Simulation summary

With HSE06, we obtain for a Si vacancy with added 2 H near the interface of SiO2 on 4H-SiC(11-20) (2.3 Å on the 4H-SiC side of interface 1) (remark: one site in one model; this method missed its lab check) a C-13 Fermi-contact coupling constant of the atom with the highest spin density, charge state -1 of 100.4 MHz.